First-principles data

bare Ta(110), surface Ta atom (bonded to 10 Ta, and to Ru of the adsorbate; level with the adsorbate-free surface's top heavy atom; one of 2 alike) beside the adsorbed product of the step RuCp2 → Ru(C5H5)* + C5H5*, coverage 0.81 per nm² by PBEsol ΔSCF on r2SCAN+rVV10 geometries (remark: its lab check passed, but had no case like this; the product may have lower forms) => Ta 4f7/2 core-level binding energy (CLBE, Fermi-level reference, aligned to one measured peak) 21.82 eV, Ta 4f7/2 BE shift from the substrate signal 0.25 eV
2×1-reconstructed Si(100) slab with both atoms of every dimer singly F-terminated, Ta atom (in C8H24N4Ta; bonded to 4 N, and to F of the surface) of reacted Ta(NMe2)5 (split into C8H24FN4Ta (with F from the slab, with no bond to the surface) and C2H6N (on Si)), coverage 0.85 × 10¹⁴ cm⁻² by PBEsol ΔSCF on r2SCAN+rVV10 geometries (remark: its lab check passed, but had no case like this; its calibration, in a metal, may not carry over; other products may be lower; less sure for a transition metal in a compound) => Ta 4f7/2 core-level binding energy (CLBE, from the surface's pre-adsorption vacuum level, aligned to one measured peak) 29.80 eV
Ru(0001), with a full layer of H in fcc hollows, Ta atom (in C16H40N4Ta, which has no bond to the surface; bonded to 4 N) of reacted Ta(NtBu)(NEt2)3 (turned into C16H40N4Ta (with H from the slab, with no bond to the surface)), coverage 0.63 per nm² by RPBE ΔSCF on r2SCAN+rVV10 geometries (remark: its lab check passed, but had no case like this; its calibration, in a metal, may not carry over; other products may be lower; a charge-transfer final state, so the main line may lie higher; less sure for a transition metal in a compound) => Ta 4f7/2 core-level binding energy (CLBE, Fermi-level reference, aligned to one measured peak) 24.63 eV
uncovered, distorted (100) face of TaN in its cubic phase, surface Ta atom (bonded to 5 N, and to C of the adsorbate; 0.5 Å below the adsorbate-free surface's top heavy atom; one of 4 alike) beside intact adsorbed MgCp2, coverage 0.65 × 10¹⁴ cm⁻² by r2SCAN ΔSCF on r2SCAN+rVV10 geometries (remark: its lab check passed, but had no case like this; the thin slab distorts; the surface is metastable, as it has a lower form; partly dissociated, with a bond stretched by over 18%; the slab is probably too thin, so it may be 0.4 eV off; its calibration, in a metal, may not carry over) => Ta 4f7/2 core-level binding energy (CLBE, Fermi-level reference, aligned to one measured peak) 23.75 eV